DFT results

1. single Ni atom adsorbed at the B step edge (triangular microfacet) of Hf(0001): transition-state theory on RPBE with PBEsol's prefactor (remark: the same calculation in r2SCAN+rVV10 missed its lab check on barriers; the program warned about an electronic state) rate per path of descending the step by a hop (25 °C) 8.8e-10 s⁻¹, rate per path of descending the step by a hop (100 °C) 1.9e-05 s⁻¹, rate per path of descending the step by a hop (250 °C) 1.7 s⁻¹, rate per path of descending the step by a hop (400 °C) 930 s⁻¹
2. lone Pt adatom at a square-microfaceted A step on Au(111): transition-state theory on r2SCAN+rVV10 (remark: this method missed its lab check on barriers) rate per path of descending the step by a hop (25 °C) 2.6 s⁻¹, rate per path of descending the step by a hop (100 °C) 630 s⁻¹, rate per path of descending the step by a hop (250 °C) 330000 s⁻¹, rate per path of descending the step by a hop (400 °C) 1.1e+07 s⁻¹
3. single In atom adsorbed at a close-packed step of Al(100): transition-state theory on PBEsol with r2SCAN+rVV10's prefactor (remark: the same calculation in r2SCAN+rVV10 missed its lab check on barriers) rate per path of descending the step by a hop (25 °C) 580 s⁻¹, rate per path of descending the step by a hop (100 °C) 46000 s⁻¹, rate per path of descending the step by a hop (250 °C) 6.7e+06 s⁻¹, rate per path of descending the step by a hop (400 °C) 1.1e+08 s⁻¹
4. lone Mg adatom at a square-microfaceted A step on Pd(111): transition-state theory on r2SCAN+rVV10 with PBEsol's prefactor (remark: this method missed its lab check on barriers; the slab's magnetism may be an artefact) rate per path of descending the step by a hop (25 °C) 1300 s⁻¹, rate per path of descending the step by a hop (100 °C) 96000 s⁻¹, rate per path of descending the step by a hop (250 °C) 1.3e+07 s⁻¹, rate per path of descending the step by a hop (400 °C) 2e+08 s⁻¹
5. single Hf atom adsorbed at the B step edge (triangular microfacet) of Pt(111): transition-state theory on r2SCAN+rVV10 with PBEsol's prefactor (remark: this method missed its lab check on barriers; the adatom is metastable, as it's lower once it enters or rearranges the surface; the slab's magnetism may be an artefact) rate per path of descending the step by a hop (25 °C) 0.025 s⁻¹, rate per path of descending the step by a hop (100 °C) 15 s⁻¹, rate per path of descending the step by a hop (250 °C) 23000 s⁻¹, rate per path of descending the step by a hop (400 °C) 1.3e+06 s⁻¹
6. single Ti atom adsorbed at a close-packed step of W(110): transition-state theory on RPBE with r2SCAN+rVV10's prefactor (remark: the same calculation in r2SCAN+rVV10 missed its lab check on barriers) rate per path of descending the step by a hop (25 °C) 2.4e-12 s⁻¹, rate per path of descending the step by a hop (100 °C) 1.8e-07 s⁻¹, rate per path of descending the step by a hop (250 °C) 0.065 s⁻¹, rate per path of descending the step by a hop (400 °C) 78 s⁻¹
7. single Al atom adsorbed at the B step edge (triangular microfacet) of Mg(0001): transition-state theory on RPBE with r2SCAN+rVV10's prefactor (remark: the same calculation in r2SCAN+rVV10 missed its lab check on barriers; the adatom is metastable, as it's lower once it enters or rearranges the surface) rate per path of descending the step by a hop (25 °C) 1.1e+07 s⁻¹, rate per path of descending the step by a hop (100 °C) 1.2e+08 s⁻¹, rate per path of descending the step by a hop (250 °C) 1.9e+09 s⁻¹, rate per path of descending the step by a hop (400 °C) 8.6e+09 s⁻¹
8. single Ag atom adsorbed at a close-packed step of Ta(110): transition-state theory on RPBE with PBEsol's prefactor (remark: the same calculation in r2SCAN+rVV10 missed its lab check on barriers) rate per path of descending the step by a hop (25 °C) 820000 s⁻¹, rate per path of descending the step by a hop (100 °C) 1.4e+07 s⁻¹, rate per path of descending the step by a hop (250 °C) 3.6e+08 s⁻¹, rate per path of descending the step by a hop (400 °C) 2.2e+09 s⁻¹
9. lone Mg adatom at a square-microfaceted A step on Rh(111): transition-state theory on PBEsol (remark: the same calculation in r2SCAN+rVV10 missed its lab check on barriers) rate per path of descending the step by a hop (25 °C) 42000 s⁻¹, rate per path of descending the step by a hop (100 °C) 1.5e+06 s⁻¹, rate per path of descending the step by a hop (250 °C) 8.7e+07 s⁻¹, rate per path of descending the step by a hop (400 °C) 8.3e+08 s⁻¹
10. a single Pd adatom at a close-packed step of Nb(110): transition-state theory on PBEsol (remark: the same calculation in r2SCAN+rVV10 missed its lab check on barriers) rate per path of descending the step by a hop (25 °C) 5.6e-06 s⁻¹, rate per path of descending the step by a hop (100 °C) 0.018 s⁻¹, rate per path of descending the step by a hop (250 °C) 180 s⁻¹, rate per path of descending the step by a hop (400 °C) 30000 s⁻¹
11. a single Mg adatom at a B step (with a triangular microfacet) of Ag(111): transition-state theory on RPBE with r2SCAN+rVV10's prefactor (remark: the same calculation in r2SCAN+rVV10 missed its lab check on barriers) rate per path of descending the step by a hop (25 °C) 1.3e+08 s⁻¹, rate per path of descending the step by a hop (100 °C) 9.8e+08 s⁻¹, rate per path of descending the step by a hop (250 °C) 9.5e+09 s⁻¹, rate per path of descending the step by a hop (400 °C) 3.3e+10 s⁻¹
12. lone Ta adatom at a square-microfaceted A step on Cu(111): transition-state theory on PBEsol with r2SCAN+rVV10's prefactor (remark: the same calculation in r2SCAN+rVV10 missed its lab check on barriers; the adatom is metastable, as it's lower once it enters or rearranges the surface; functionals disagree on its spin) rate per path of descending the step by a hop (25 °C) 6.4e-09 s⁻¹, rate per path of descending the step by a hop (100 °C) 8.7e-05 s⁻¹, rate per path of descending the step by a hop (250 °C) 4.5 s⁻¹, rate per path of descending the step by a hop (400 °C) 1800 s⁻¹
13. lone Al adatom at a square-microfaceted A step on Co(0001): transition-state theory on RPBE (remark: the same calculation in r2SCAN+rVV10 missed its lab check on barriers) rate per path of descending the step by a hop (25 °C) 5700 s⁻¹, rate per path of descending the step by a hop (100 °C) 290000 s⁻¹, rate per path of descending the step by a hop (250 °C) 2.6e+07 s⁻¹, rate per path of descending the step by a hop (400 °C) 3.1e+08 s⁻¹